DFT results

## MgSc₆SnN₈ (space group #111), niobium substitutional on tin, 1 in every 4 substituted
DFT-r2SCAN results
remark: doubtful
net magnetic moment of the simulation cell (spin only): 0.405 μ_B
maximum site-projected spin moment: 0.033 μ_B

## Hf5CdSi4 (space group Imma), far pair
DFT (LDA) results
remark: doubtful: it includes the strain energy of another functional's geometry
binding energy E_b of the defect pair (negative for attraction): 0.435 eV